zircon-type BNbO4, (110) face, 6.5 Å film by PBE -> valence band maximum below the vacuum level 7.8 eV
Cu3Au-type HfRh3, Zr_Hf, 1 in 8 by PBE -> energy of substitution 0.2 eV